DFT results

crystal; symmetry; case; method; remark; result
the reaction CH3OH* → CH2OH* + H* on Mo(110) precovered with 2.7 CH2CHCH2 per nm²; -; 1.12 nm² cell; harmonic transition-state theory on RPBE//rev-vdW-DF2; any barrier to entering the layer is left out; log10 of the reaction probability per collision from the gas (300 °C, if the layer doesn't block it) -10.9
Si(110) surface with all other surface sites capped by H; -; reaction SiH4(g) → SiH3* + H* (dissociative adsorption) at two bonded surface atoms (bare Si and bare Si), A = 1.25 nm² per surface cell; HSE06-D3(BJ)//r2SCAN+rVV10; r2SCAN+rVV10 missed its lab check on barriers; "activation barrier (from the adsorbed state) 0.36 eV; transition-state energy (relative to the separated reactants) -0.10 eV; reverse barrier 2.34 eV; overall barrier (largest rise from any state to a later one) 0.36 eV"
Cu/GaN(10-10) (single adatom, bare surface); -; -; transition-state theory on HSE06//r2SCAN+rVV10 with r2SCAN+rVV10's prefactor; the same calculation in r2SCAN+rVV10 missed its lab check on barriers; "rate per path of hopping in the second easiest direction (25 °C) 3.4e-06 s⁻¹; rate per path of hopping in the second easiest direction (100 °C) 0.018 s⁻¹; rate per path of hopping in the second easiest direction (250 °C) 340 s⁻¹; rate per path of hopping in the second easiest direction (400 °C) 78000 s⁻¹"
Se-substitutional C in freestanding ML 1T-ZrSe2; -; -; HSE06 hybrid DFT; "one charge is never the lowest in HSE06 (negative U); such values missed their lab check"; "transition level above valence band (+2/+1) 0.30 eV; transition level below conduction band (+2/+1) 0.90 eV; transition level relative to the vacuum level (+2/+1) -5.88 eV"
3C-silicon carbide; F-43m, No. 216; carbon-site vanadium, charge state +3, V relaxed off-center, resembling an interstitial–vacancy pair, free-carrier scattering neglected; r2SCAN + T-matrix and Boltzmann transport; "this method missed its lab check on dopants that give free carriers; the defect's scattering is probably a little low; may not be converged in the phonon mesh; rough, as it's largely extrapolated to long waves"; lattice thermal conductivity at 300 K (1e21 defects/cm³) 68.3 W/(m K)
amorphous In-Zn oxide (In:Zn = 5:1); -; "In atom (bonded to 6 O; 2.21 Å from the defect) at an O vacancy (charge +2; the missing O was bonded to 4 In; nearest metals In at 2.1 Å, In at 2.2 Å, In at 2.3 Å, In at 2.3 Å and In at 3.4 Å)"; r2SCAN meta-GGA; "such values missed their lab check, which had only other elements; a learned potential made the glass; includes a lasting rearrangement of the glass"; "quadrupole coupling C_Q of ¹¹⁵In 173 MHz; field-gradient asymmetry η 0.37"
cubic In3AlAs4; P-43m, No. 215; point defect Zr_Al, chemically ordered alloy, elemental reservoirs (Δμi = 0 for all species); HSE06 hybrid DFT; "a hybrid suits this metal reservoir poorly; not checked against measurements"; "formation energy with Fermi level in mid gap 0.11 eV; most stable charge with Fermi level in mid gap 1 e; formation energy with Fermi level at valence band top (charge +1) -0.41 eV"
beta-silicon nitride; -; (Ge_Si + V_Si) complex, charge -1, spin 1/2, about C1 symmetry, nucleus: N with 2 Si at 1.69 Å, with the most spin; r2SCAN on HSE06 geometries; in a test radical the isotropic part was over 25% off the all-electron value; "isotropic ¹⁴N hyperfine coupling a 52.6 MHz; axial ¹⁴N hyperfine coupling b (A∥ = a + 2b) 35.2 MHz"
WH2Cp2 adsorbed on W(110); -; -; RPBE//rev-vdW-DF2; "the same calculation in rev-vdW-DF2 missed its lab check on binding energies; some starts fell apart, so it may be short-lived"; "harmonic free energy of adsorption at 10 Pa (200 °C) -1.54 eV; harmonic free energy of adsorption at 10 Pa (300 °C) -1.25 eV; harmonic free energy of adsorption at 10 Pa (400 °C) -0.97 eV"
ring opening of adsorbed cyclo[CCCHCHCHCH] to CCHCHCHCHC* on Ru(10-15); -; -; optB88-vdW//rev-vdW-DF2; the same calculation in rev-vdW-DF2 missed its lab check; activation barrier from the adsorbed reactant 0.65 eV
a free-standing (-111) film of 5 cation layers cut from monoclinic (P21/c) HfO2; -; with 1 × (O replaced by 2 F) on each face per 44 Å² cell; r2SCAN+rVV10; not checked against measurements; "mean bond length of O bound to 4 cations (at the surface) 2.17 Å; mean Bader charge of O bound to 4 cations (at the surface) -1.34 e"
amorphous InZnO_x (In/Zn = 2/1); -; "O atom (neighbours Zn at 2.01 Å (which has 4 O), In at 2.17 Å (6 O), In at 2.18 Å (5 O), In at 2.32 Å (6 O); 2.54 Å from the defect) at interstitial H (charge 0; as H on metal; nearest metals Zn at 1.7 Å, In at 2.3 Å, Zn at 2.4 Å, Zn at 2.6 Å and In at 3.2 Å)"; HSE06 on r2SCAN geometries; "a learned potential made the glass; the structure isn't a minimum in HSE06; this form is never the stable one in HSE06"; "net s spin on the atom (in its PAW sphere) 0.004 electrons; net p spin on the atom (in its PAW sphere) 0.120 electrons"
the reaction Ir(hfac)(CO)* → Ir(CO)* + hfac* on Ir(211); -; hfac: hexafluoroacetylacetonate; harmonic transition-state theory on rev-vdW-DF2; "this method missed its lab check on barriers; no saddle was found on the path"; "log10 of the forward rate constant in s⁻¹ (200 °C) 11.0; log10 of the forward rate constant in s⁻¹ (300 °C) 11.6; log10 of the forward rate constant in s⁻¹ (400 °C) 12.0; log10 of the backward rate constant in s⁻¹ (300 °C, per site at unit coverages) 8.1"
gas-phase dissociation Si(iPr)F3⁺ → Si(iPr)F2⁺ + F; -; -; ωB97M-V//ωB97X-D3(BJ); not checked against measurements; dissociation energy at 0 K 4.07 eV
ion-pair production in the gas phase (e + NiFCl → NiF⁺ + Cl⁻ + e); -; -; ωB97M-V//ωB97X-D3(BJ); not checked against measurements; thermochemical threshold energy at 0 K 9.77 eV
α-quartz SiO2(0001) with 9.7 × 10¹⁴ F atoms/cm²; -; etch step (*O)2SiF2 + CF4(g) → (*O)SiF3 + *OCF3 (CF4 breaking the Si-O back bond), simulation cell of 1.44 nm²; HSE06-D3(BJ)//r2SCAN+rVV10; not checked against measurements; "adsorption energy before reaction (negative if bound) -0.12 eV; reaction energy (from the separated reactants to the product) 1.74 eV; reaction energy (from the separated reactants to the product, at the best site found) 1.35 eV"
amorphous 1:1:2 indium-gallium-zinc oxide; -; "O atom (neighbours Ga at 1.82 Å (which has 4 O), In at 2.09 Å (5 O), In at 2.13 Å (5 O); 2.74 Å from the defect) at an O vacancy (charge +2; the missing O was bonded to 1 In and 2 Ga; nearest metals In at 2.2 Å, Ga at 3.0 Å, Ga at 3.0 Å, Zn at 3.1 Å and Ga at 3.4 Å)"; r2SCAN with half a core hole; "such values missed their lab check; a learned potential made the glass"; "shift of the onset of the O K-edge absorption (relative to the same atom without the defect) -0.71 eV; shift of the centroid of the O K-edge absorption (relative to the same atom without the defect) -0.19 eV"
InGaZnO4 in a low-density amorphous state at 5.53 g/cm³; -; O atom (neighbours In at 2.09 Å (which has 5 O), In at 2.21 Å (6 O), In at 2.22 Å (6 O), In at 2.45 Å (6 O)), sample 2, generated by quenching, no defect introduced, smeared by 1 eV, energy axis anchored to the peak position measured for ZnO; r2SCAN with half a core hole; "not checked against measurements; a learned potential made the glass"; "peak cross-section of the O K-edge absorption (1st of 2 peaks) 1.00 Mb; peak cross-section of the O K-edge absorption (2nd of 2 peaks) 0.93 Mb"
short-circuited NiSi2/o-ZrO2/NiSi2 heterostructure (polar Pca2_1 phase, Si-terminated electrodes, all layers (001)-oriented); -; single-domain film of 8 cation layers, abrupt interfaces, fluorite NiSi2 coherently strained to the film, cubic fluorite as the polarization reference; PBEsol on r2SCAN+rVV10 geometries; "the same calculation in r2SCAN+rVV10 missed its lab check; the electrode is strained by up to 5.8%; an electrode reconstructed; includes any change in the interface's bonding"; change in the electron barrier on polarization switching (pointing away from the electrode minus toward it) 0.07 eV
the fcc Cu(111) / hcp Ru(0001) junction; -; the lowest in energy of 3 small samples, listed from the bottom up, matched at 13:12 surface cells, strained by up to 1.4%, each crystal's close-packed rows turned from the last one's by 16°, with about 25% of the atoms exchanged at random between the two interfacial planes; LAK + Landauer transport; "the same calculation in r2SCAN missed its lab check on sharp joins of pure metals; the mixing is imposed, and needn't be stable"; "specific resistance 0.813 fΩ m²; mean electron reflection probability (incident from the lower Cu) 42.0 %; mean electron reflection probability (incident from the upper Ru) 62.8 %; Landauer conductance per area 0.6451 ×10¹⁵ S/m²"
SiGe (F-43m) with P on 3.12% of the Si sites (7.3×10²⁰ cm⁻³); -; ordered alloy, periodic array of neutral dopants, at the undoped r2SCAN lattice, no spin-orbit coupling; TASK on r2SCAN geometries; not checked against measurements; dopant scattering potential for electrons (rms matrix element times cell volume, between states 0.57 Å⁻¹ apart and 0.04 eV from the band edge) 18 eV Å³
gas-phase reaction HfEtCl3 → HfHCl3 + C2H4; -; -; transition-state theory on PBE0-D3(BJ); "not checked against measurements; the saddle lies below the separated products"; "log10 of the high-pressure rate constant in s⁻¹ (200 °C) -2.5; log10 of the high-pressure rate constant in s⁻¹ (300 °C) 0.2; log10 of the high-pressure rate constant in s⁻¹ (400 °C) 2.0"
gas-phase reaction Al(NMe2)2 → Al(NMe2) + NMe2; -; -; PBE0-D3(BJ); not checked against measurements; "bond dissociation enthalpy at 298 K 195.1 kJ/mol; reaction entropy at 298 K and 1 bar 170 J/(mol K)"
Ga–Ir pair (neutral atoms, isolated); -; lowest-energy state found, separate α and β spatial orbitals; scalar-relativistic ωB97M-V; unlike r2SCAN's; net number of unpaired spins (1.6 Å apart) 0.00